Relaxed structures from a DFT study of interstitial H in amorphous In-Ga-Zn oxide (In:Ga:Zn = 1:2:1)

They can include metastable forms and reference structures, such as a clean host or a free molecule. Learned potentials proposed many of the starting structures, and made any amorphous part.

A periodic cell (Ga36HIn18O99Zn18, charge +1), relaxed in r2SCAN:
172
Lattice="13.0226 0 0 0 13.0226 0 0 0 13.0226" pbc="T T T"
O 10.99 12.85 0.011
Zn 6.881 1.729 0.237
O 0.85 12.106 0.204
In 8.898 12.665 0.34
O 6.398 9.28 0.364
O 2.019 6.504 0.46
Ga 5.951 7.473 0.487
Zn 9.014 6.89 0.587
O 10.809 2.807 0.842
O 4.032 11.18 0.818
O 7.314 3.57 0.952
Ga 10.93 9.167 1.002
O 6.129 12.995 0.992
Zn 2.181 10.987 1.131
O 1.364 9.285 1.331
O 9.867 5.385 1.588
O 11.91 7.691 1.621
O 9.247 8.569 1.594
In 12.351 12.192 1.613
O 8.604 1.188 1.729
O 4.569 2.394 1.682
In 5.877 10.796 1.808
In 5.499 4.476 2.047
In 9.117 3.272 2.127
O 5.739 6.65 2.146
O 11.407 10.506 2.121
In 1.582 5.539 2.219
O 8.155 11.471 2.182
Zn 12.422 2.885 2.276
Ga 11.43 6.073 2.338
O 12.724 4.785 2.419
Zn 5.054 0.632 2.645
O 1.38 2.318 2.631
O 3.315 4.592 2.659
Zn 0.307 8.527 2.742
O 12.259 0.864 2.935
Ga 3.153 2.779 2.931
Ga 8.521 9.694 2.85
O 1.051 11.906 3.04
Ga 8.162 0.091 3.147
O 6.749 9.274 3.121
O 5.134 11.754 3.546
Ga 1.151 0.737 3.567
O 10.718 3.064 3.587
O 1.18 6.988 3.608
Ga 5.68 7.849 3.594
O 4.068 8.735 3.743
O 3.473 1.169 3.819
O 6.686 0.848 3.896
O 8.103 3.933 3.881
O 5.291 3.747 4.01
O 9.657 0.092 4.213
O 11.093 6.428 4.188
Ga 11.003 1.365 4.266
Zn 3.748 10.616 4.328
O 9.489 9.738 4.399
O 12.584 9.159 4.478
Ga 0.381 10.846 4.479
Zn 10.789 8.37 4.644
In 9.721 4.856 4.821
In 2.634 7.779 4.924
O 5.929 6.717 5.01
In 6.792 2.72 5.077
O 1.996 10.188 5.117
Ga 4.94 5.149 5.175
Ga 5.893 12.448 5.195
Zn 12.898 6.056 5.253
O 1.276 0.707 5.394
O 0.621 4.258 5.488
In 9.838 11.48 5.461
O 3.26 5.694 5.559
O 12.176 11.663 5.577
O 7.481 11.691 5.755
In 3.317 0.887 5.94
O 11.707 1.32 5.926
O 4.087 11.883 5.964
O 8.915 6.343 6.119
O 1.044 7.32 6.237
O 5.572 1.016 6.256
Zn 12.255 3.166 6.274
O 10.354 3.661 6.318
Ga 2.203 4.367 6.375
O 6.011 4.422 6.543
Ga 12.94 0.044 6.624
O 7.999 2.051 6.621
O 3.295 2.89 6.604
Zn 7.078 6.178 6.589
Zn 12.867 8.824 6.579
O 3.595 8.663 6.67
O 10.882 8.646 6.833
O 11.77 6.022 7.05
In 2.693 10.65 7.165
Ga 10.215 6.88 7.311
Zn 7.187 10.925 7.518
O 10.18 11.556 7.489
Ga 9.37 2.88 7.577
O 1.456 12.379 7.585
Ga 6.907 0.962 7.678
Zn 4.856 3.319 7.729
Ga 4.975 8.419 7.864
In 2.051 7.388 8.05
O 6.468 7.364 8.032
O 1.051 9.441 8.019
O 8.418 9.502 8.008
O 12.512 3.284 8.15
O 2.014 5.154 8.09
O 5.453 10.192 8.146
Ga 10.215 9.837 8.163
O 12.252 0.341 8.452
O 9.408 1.428 8.749
In 12.82 5.235 8.705
O 7.258 12.501 8.657
Ga 10.483 12.959 8.721
O 6.025 2.102 8.768
O 9.074 4.029 9
O 9.228 6.915 8.973
Ga 7.791 8.127 9.028
O 3.801 7.684 9.061
O 3.025 11.229 9.316
Ga 1.284 12.127 9.42
O 0.55 7.067 9.476
O 4.071 3.551 9.568
In 12.842 2.054 9.699
O 11.004 9.243 9.704
Ga 2.584 4.556 9.806
Ga 4.702 10.711 9.772
Ga 9.604 5.426 10.079
In 0.417 9.064 10.104
O 11.406 5.597 10.181
O 9.976 12.093 10.242
O 0.973 3.816 10.345
Ga 5.509 2.753 10.374
O 0.11 11.093 10.402
Zn 8.021 12.515 10.412
O 1.249 0.655 10.457
In 8.954 2.588 10.585
O 8.024 8.843 10.742
O 5.216 9.134 10.672
O 11.069 2.149 10.926
O 6.982 3.651 10.917
O 3.06 5.948 10.868
Ga 3.786 7.834 10.905
Ga 9.899 8.743 11.093
O 5.735 11.615 11.057
Zn 11.435 11.377 11.271
O 2.282 8.827 11.37
Ga 12.011 6.598 11.621
O 9.164 4.542 11.704
Ga 6.635 9.869 11.653
O 8.178 0.997 11.818
O 5.245 1.787 11.94
O 10.184 7.167 11.979
O 12.802 8.195 11.995
O 8.102 11.154 12.118
H 8.94 10.616 12.169
Ga 1.324 0.591 12.317
Zn 0.722 3.874 12.287
Ga 7.079 4.665 12.42
O 10.456 9.993 12.382
In 4.669 12.685 12.516
Ga 11.409 1.604 12.622
Ga 3.471 5.579 12.623
O 4.441 7.24 12.561
O 12.431 5.206 12.724
O 3.025 0.906 12.848
O 0.191 1.968 12.793
O 2.583 3.878 12.844
O 7.328 6.449 12.801
Zn 10.676 4.5 12.89
Ga 1.452 8.177 12.898
Ga 3.874 2.605 12.983
O 5.095 4.565 12.965

A periodic cell (Ga36HIn18O99Zn18, charge +1), relaxed in HSE06:
172
Lattice="13.0226 0 0 0 13.0226 0 0 0 13.0226" pbc="T T T"
O 10.938 12.906 0.129
Zn 6.876 1.751 0.234
O 0.844 12.115 0.223
In 8.876 12.687 0.337
O 6.373 9.292 0.363
O 2.051 6.486 0.46
Ga 5.949 7.476 0.491
Zn 9.014 6.882 0.635
O 4.035 11.202 0.836
O 10.809 2.823 0.858
O 7.313 3.587 0.965
Ga 10.915 9.155 0.998
O 6.131 12.998 0.988
Zn 2.175 10.982 1.117
O 1.403 9.262 1.327
O 9.88 5.381 1.612
O 11.899 7.673 1.603
O 9.243 8.577 1.622
In 12.326 12.179 1.601
O 8.576 1.207 1.73
O 4.54 2.388 1.655
In 5.868 10.805 1.814
In 5.462 4.478 2.035
In 9.117 3.276 2.136
O 5.711 6.659 2.145
O 11.496 10.444 2.114
In 1.601 5.567 2.229
O 8.162 11.484 2.188
Zn 12.409 2.897 2.294
O 12.753 4.798 2.416
Ga 11.445 6.067 2.353
O 1.359 2.263 2.635
Zn 5.075 0.646 2.652
O 3.289 4.553 2.658
Zn 0.277 8.551 2.72
O 12.225 0.84 2.944
Ga 3.119 2.744 2.901
Ga 8.509 9.708 2.862
Ga 8.163 0.105 3.143
O 6.742 9.279 3.111
O 1.013 11.896 3.05
Ga 1.063 0.71 3.581
O 10.726 3.065 3.589
O 1.198 7.024 3.581
Ga 5.676 7.856 3.591
O 5.151 11.757 3.554
O 3.539 1.207 3.834
O 4.072 8.741 3.754
O 6.697 0.859 3.908
O 8.141 3.92 3.902
O 5.343 3.791 3.991
O 9.639 0.109 4.232
O 11.094 6.423 4.198
Ga 10.991 1.371 4.274
Zn 3.759 10.62 4.343
O 9.49 9.758 4.402
O 12.585 9.152 4.498
Ga 0.368 10.84 4.491
Zn 10.79 8.385 4.657
In 9.729 4.859 4.835
In 2.626 7.795 4.908
O 5.936 6.731 5.006
In 6.799 2.733 5.071
O 1.991 10.193 5.117
Ga 4.951 5.163 5.167
Ga 5.898 12.459 5.194
Zn 12.889 6.043 5.277
O 1.293 0.681 5.389
O 0.62 4.252 5.51
O 3.264 5.691 5.54
In 9.81 11.495 5.465
O 12.162 11.667 5.577
O 7.475 11.69 5.758
In 3.328 0.897 5.91
O 11.739 1.329 5.91
O 4.081 11.895 5.966
O 8.926 6.333 6.138
O 1.053 7.31 6.217
O 5.577 1.013 6.258
Zn 12.251 3.169 6.315
O 10.344 3.655 6.318
Ga 2.216 4.361 6.361
O 6.003 4.427 6.535
Ga 12.939 0.034 6.62
O 7.979 2.078 6.634
O 3.292 2.879 6.606
Zn 7.077 6.187 6.583
Zn 12.876 8.807 6.599
O 3.599 8.659 6.656
O 10.881 8.641 6.868
O 11.773 6.025 7.076
In 2.688 10.65 7.151
Ga 10.217 6.876 7.33
Zn 7.172 10.94 7.526
O 10.157 11.56 7.483
Ga 9.352 2.9 7.583
O 1.431 12.349 7.58
Ga 6.895 0.976 7.681
Zn 4.853 3.32 7.73
Ga 4.975 8.426 7.852
In 2.086 7.355 8.002
O 6.463 7.369 8.029
O 1.095 9.411 8.009
O 8.391 9.502 8.015
O 2.025 5.136 8.077
O 5.44 10.196 8.141
O 12.459 3.301 8.196
Ga 10.18 9.841 8.158
O 12.236 0.353 8.436
In 12.831 5.239 8.724
O 7.258 12.52 8.659
Ga 10.471 12.98 8.698
O 9.407 1.451 8.752
O 6.019 2.108 8.776
O 9.077 4.04 9.011
O 9.228 6.929 8.99
O 3.807 7.68 9.042
Ga 7.777 8.125 9.031
O 3.025 11.226 9.301
O 0.605 7.06 9.434
Ga 1.292 12.115 9.407
O 4.084 3.562 9.574
In 12.818 2.046 9.709
O 10.923 9.332 9.749
Ga 2.589 4.549 9.797
Ga 4.692 10.704 9.768
Ga 9.622 5.429 10.08
In 0.577 9.024 10.108
O 11.413 5.675 10.171
O 9.99 12.141 10.236
O 0.981 3.805 10.326
O 1.206 0.631 10.446
Ga 5.522 2.768 10.378
O 0.161 11.023 10.366
Zn 8.043 12.54 10.406
In 8.968 2.604 10.595
O 5.224 9.129 10.652
O 7.991 8.823 10.751
O 6.991 3.658 10.938
O 3.078 5.941 10.853
Ga 3.823 7.809 10.885
O 11.063 2.157 10.952
Zn 11.399 11.14 11.038
Ga 9.844 8.712 11.115
O 5.702 11.6 11.069
O 2.339 8.811 11.387
O 9.182 4.553 11.695
Ga 12.006 6.612 11.654
Ga 6.618 9.877 11.657
O 8.178 1.016 11.814
O 5.246 1.794 11.936
O 10.196 7.176 12.028
O 12.862 8.179 11.965
O 8.099 11.168 12.108
H 8.935 10.634 12.166
Ga 1.303 0.575 12.304
Zn 0.727 3.861 12.268
Ga 7.07 4.676 12.438
O 10.426 9.972 12.384
O 4.468 7.222 12.536
In 4.675 12.683 12.524
Ga 11.397 1.602 12.649
Ga 3.486 5.568 12.603
O 12.434 5.195 12.706
O 3.022 0.886 12.779
O 0.184 1.959 12.77
O 2.6 3.867 12.801
O 7.335 6.452 12.831
Zn 10.678 4.503 12.904
Ga 1.49 8.158 12.905
Ga 3.855 2.575 12.959
O 5.107 4.582 12.971
